First-principles data

At the rVV10 level, Ni4TeS3 (space group Pm) shows a bulk modulus of 45 GPa.
At the PET-OMat-S+D3(BJ) (machine-learned potential) level, ZrSn₂S₃Se₃ (space group #156) shows a lowest optical phonon at the zone centre (negative if imaginary) of 20.14 cm⁻¹.
At the SevenNet-0 (machine-learned potential) level, MoPtNi2 (space group Pmm2) shows a shear modulus (Hill average) of 57.10 GPa, a Young's modulus (Hill average) of 158.1 GPa, an energy relative to the I-4m2 structure of 61.31 meV/atom, a Poisson's ratio (Hill average) of 0.384, a longitudinal speed of sound in a polycrystal of 4.843 km/s and a transverse speed of sound in a polycrystal of 2.101 km/s.
At the DFT-HSE06 level, LaFe₂Si₂ (space group #139) shows a volume of 16.1 Å³ per atom.
According to SCAN+rVV10, TiTaMg₂ (space group #123) (fixed TiTaIn₂ cell) has a net magnetic moment of 0.34 μB per atom.
At the DFT-HSE06 level, Zr2Se (space group P-3m1) (on the lattice of Zr2S) (remark: without LO-TO splitting) shows a highest zone-center phonon frequency of 285 cm⁻¹.
At the DFT-r2SCAN level, Sc₆Co₄NiPd (space group #139) shows a net magnetic moment of 0.15 μB per atom.
At the DFT (LDA) level, Nb₄CuAg (space group #99) (remark: doubtful: it includes the strain energy of another functional's geometry) shows an energy of mixing from Nb2Cu and Nb2Ag in the P4/nmm structure of 6.295 meV/atom.
According to DFT-PBEsol, Mg2SeTe (space group R-3m) has an elastic Debye temperature of 331.3 K.
According to PBEsol+SOC, NbW₂Au₃ (space group #123) (fixed NbW₂Ir₃ cell) has a computed band gap of 0.00 eV.
According to DFT-r2SCAN, Sr₂Fe₃O₅ (space group #65) has a density of 5.109 g/cm³, a mean distance to the nearest neighbour of 2.100 Å, a lattice constant a of 3.982 Å, a lattice constant c of 3.504 Å and a mean distance from the Fe site to its 4 nearest neighbours of 1.980 Å.
At the PET-OMAD-S+D3(BJ) (machine-learned potential) level, K₂CdSiS₄ (space group #5) (remark: without LO-TO splitting) shows a highest zone-center phonon frequency of 516 cm⁻¹.
At the SCAN level, Ta₂WMoC₄ (space group #156) shows a computed band gap of 0.00 eV.
According to MACE-MPA-0 (machine-learned potential), ZnInAsSe (space group #160) (remark: without LO-TO splitting) has a highest zone-center phonon frequency of 230 cm⁻¹.
According to optB88-vdW, Ga4N3As (space group Pmm2) has a volume of 14.3 Å³ per atom.
According to DFT-HSE06, Hf₃Zr₃As₃P₂N (space group #8) has a density of states within about 0.4 eV of the Fermi level of 0.131 states/eV per atom and an energy of mixing from HfZrAsP and HfZrAsN in the R3m structure of 45.37 meV/atom.